Calculated properties

Formula; Symmetry; Case; Functional; Result; lab value
Ba2CaWH6; Fm-3m, #225; -; DFT (r2SCAN); net magnetic moment 0.00 μB/atom; -
MnTcO3; R3c, #161; -; r²SCAN+U; "density 6.03 g/cm³; energy above competing phases 3 meV/atom"; -
Ti2Mn2BeZn; C2/m; double counting: fixed, kelvin: 600; PBEsol+DMFT at 600 K with a fixed double counting; magnetic ions' share of the states at the poorer edge of the gap by DMFT, taken as 0 if there is no gap or a wide band sets it 0.0 %; -
Cs2Ca(TeO3)2; R-3m, #166; -; DFT (r2SCAN); net magnetic moment 0.00 μB/atom; -
Li3Al2; R-3m, #166; -; DFT (r2SCAN); formation energy -0.19 eV/atom; -
Na3CoGeO5; P21; -; r²SCAN+U; formation energy -1.75 eV/atom; -
LiNiSn; Cmcm; -; DFT (r2SCAN); "density 6.33 g/cm³; cohesive energy 3.35 eV/atom; states at Fermi level 0.468 per eV per atom"; -
ordered CoSBr0.5Cl0.5; Pmm2, #25; -; GW (G0W0 from r²SCAN); calculated band gap 0.57 eV; -
CuFeSe2; R3m; -; r²SCAN+rVV10; "density 5.59 g/cm³; cohesive energy 3.92 eV/atom; states at Fermi level 0.135 per eV per atom"; CuFeSe2 (eskebornite, Pm-3m): density 5.44 g/cm³ (calculated from X-ray cell)
MnGe4Te5; P3m1, #156; -; DFT (r2SCAN); "density 5.45 g/cm³; energy above competing phases 24 meV/atom; cohesive energy 3.16 eV/atom"; -
NaBeAsO4; I-4, #82; -; DFT (r2SCAN); electronic permittivity by r2SCAN 2.62; -
L12 HfRh3; -; -; DFT (r2SCAN); "density 13.47 g/cm³; energy above competing phases -94 meV/atom; cohesive energy 6.45 eV/atom; states at Fermi level 0.80 per eV per atom"; -
Pb2MnWO6; Pnma; -; r²SCAN+U; net magnetic moment 0.00 μB/atom; -
Th3NiPt2Al3; P-62m, #189; -; DFT (r2SCAN); "density 10.82 g/cm³; energy above competing phases 9 meV/atom; cohesive energy 5.92 eV/atom; states at Fermi level 0.37 per eV per atom"; -
Mn3Pb2; Ibam, #72; -; DFT (r2SCAN); volume 21.5 Å³/atom; -
lucabindiite (KAs4O6Cl); -; -; DFT (r2SCAN); electronic permittivity by r2SCAN 3.53; -
Rb4Cr3O11; Cm, #8; -; DFT (r2SCAN); "density 3.53 g/cm³; energy above competing phases 19 meV/atom; cohesive energy 4.54 eV/atom"; -
CaPtO3; Cmcm, #63; -; hybrid DFT (HSE06); "calculated least direct gap 3.26 eV; density 8.29 g/cm³; energy above competing phases 12 meV/atom"; -
In2Po2Te; Cc, #9; -; r²SCAN+rVV10; "shear modulus 12 GPa; Young's modulus 31 GPa"; -
Ta2Re2Ga; R-3m; -; DFT (r2SCAN); bulk modulus 246 GPa; -
RbBa2CrTe4Br; I4/mcm, #140; -; DFT-PBE; "density 4.84 g/cm³; energy above competing phases 126 meV/atom; cohesive energy 3.33 eV/atom; states at Fermi level 0.14 per eV per atom"; -
Li5V3O8; C2/m; -; r²SCAN+U; calculated least direct gap 1.07 eV; -
K3VSnAs4; P2_1, #4; -; DFT (r2SCAN); net magnetic moment 0.00 μB/atom; -
4Hb-tantalum disulfide; -; -; r²SCAN+rVV10; "density 7.05 g/cm³; energy above competing phases 6 meV/atom; cohesive energy 6.03 eV/atom; states at Fermi level 0.52 per eV per atom"; "TaS2 (hexagonal): density 6.86 g/cm³ (298 K); TaS2 (phase not stated): cohesive energy 5.87 eV per atom"
HfRuRh2; P3_121, #152; -; DFT (r2SCAN); volume 15.1 Å³/atom; -
EuBi2O4; C2/m; -; r²SCAN+U, with Eu²⁺ and U = 5 eV; "position of the lowest empty 4f level by r2SCAN+U 9.6 eV; position of the highest filled 4f level by r2SCAN+U -0.1 eV"; -
AgAsS2; P2_1/c, #14; -; DFT-PBE; calculated band gap 0.72 eV; AgAsS2 (phase not stated): band gap 1.95 eV
K2TcCl6 (potassium hexachlorotechnetate); Fm-3m, #225; -; DFT (r2SCAN); formation energy -1.65 eV/atom; -
HoLuS3; R32, #155; -; DFT (r2SCAN); "density 5.95 g/cm³; energy above competing phases 17 meV/atom"; -
MnCrS2; C2/m; -; hybrid DFT (HSE06); calculated least direct gap 2.02 eV; -
LiCoAsO4 (lithium cobalt arsenate); I-42d, #122; -; hybrid DFT (HSE06); calculated band gap 4.12 eV; -
TiCuGe; Pnma; -; r²SCAN+rVV10; "density 7.16 g/cm³; energy above competing phases 22 meV/atom; cohesive energy 4.85 eV/atom; states at Fermi level 0.59 per eV per atom"; -